formula, symmetry, case, theory, remark, result, expt.
Ca1 Sb4 Ti2 V1, Fmmm, -, r²SCAN, -, average surface energy of the equilibrium crystal shape 0.62 J/m2; fractional area of the dominant set of symmetry-equivalent faces on the Wulff polyhedron 53 %; flatness of the Wulff construction 2.35; equilibrium crystal shape (ECS) elongation 1.14; sphericity of the equilibrium crystal shape 0.79; formation energy ΔEf for a 5 nm crystallite -0.497 eV per atom, -
Ir1 Li1 Mg30 O72 V16, P3, -, r²SCAN, -, magnetization M 0.00 μ_B/atom, -
Na4 Se5 Zn3, Pnma, -, HSE06, -, theoretical Eg^dir 2.42 eV, -
Fe2Cr4O15, P1, -, r2SCAN+U+rVV10, -, maximum local magnetic moment 3.97 μ_B; magnetization 0.00 T; energetic preference for ferromagnetism over the lowest-lying alternative ordering -8 meV per magnetic atom, -
Cs11 Ge16 K1 Mg2, P21, (111) face, r²SCAN, may be polar, specific surface energy 0.22 J/m2, -
Cs1 N4 Ta1 W1, P31m, -, r2SCAN+rVV10, -, cell volume per atom 19.9 Å³/atom, -
CuBe2AlO4, P-3m1, -, r²SCAN, -, magnetization M 0.00 μ_B/atom, -
As3 Sr3 Yb2, P63/mcm, -, r2SCAN+rVV10, -, cell volume per atom 28.2 Å³/atom, -
Li2TaGa, P4mm, -, r²SCAN, -, magnetization M 0.00 μ_B/atom, -
C54 TiSi2, Fddd, -, PBEsol, -, G 121 GPa; Young's modulus 288 GPa, "shear modulus = 115 GPa, Young's modulus = 255.6 GPa (orthorhombic)"
Mn13 Pb1 S13 Se1, P1, -, HSE06, -, crystal density 4.55 g/cm^3; energy above the convex hull of competing phases 81 meV per atom, -
As2 Ni1 Pr1 Rh1, P4/nmm, compare: mixture, LDA against the same mixture relaxed again, -, formation energy with respect to competing phases (LDA) -85 meV per atom, -
Cs3 Sn1 Te3, C2/c, (111) face, r²SCAN, -, specific surface energy 0.21 J/m2, -
YNi4Zn, P6222, -, r²SCAN, -, compression modulus 151 GPa, -
In10 Mg1 Se16, P-4m2, -, r2SCAN+rVV10, -, cell volume per atom 26.5 Å³/atom, -
Ir1 Nb1 Ta1, Cmm2, -, r²SCAN, -, compression modulus 262 GPa, -
Al1 Ir2 Ta1, I4/mmm, -, LDA, -, crystal density 16.91 g/cm^3; energy above the convex hull of competing phases 89 meV per atom; D(EF) 0.23 per eV per atom, -
Fe8 Mn3 Si5, Pm-3m, (110) face, RPBE, "on the MnFe2Si side of (110), next to Fe and Mn, at a higher saddle than the lowest, with the bond at 1.83 Å", RPBE transition-state energy for N2 dissociation 0.99 eV, -
Ni3 Tm6 Zn2, I4/mmm, -, r²SCAN, -, crystal density 9.83 g/cm^3; energy above the convex hull of competing phases 25 meV per atom; D(EF) 0.58 per eV per atom, -
Nb2CSe2, P-3c1, -, r2SCAN+rVV10, -, cell volume per atom 17.9 Å³/atom, -
Al8 Ni7 Sr1, P63/mmc, -, r²SCAN, -, crystal density 5.25 g/cm^3; energy above the convex hull of competing phases 33 meV per atom; cohesion energy 4.53 eV per atom; D(EF) 0.43 per eV per atom, -
Sc2CoGa, P4/mmm, (110) surface, r²SCAN, -, specific surface energy 1.61 J/m2, -
Nb4 S4 Si1, I4/mcm, (110) face, r²SCAN, -, workfunction 5.58 eV, -
B3 F12 Y1, R3c, -, r²SCAN, -, formation energy per atom -3.39 eV per atom, -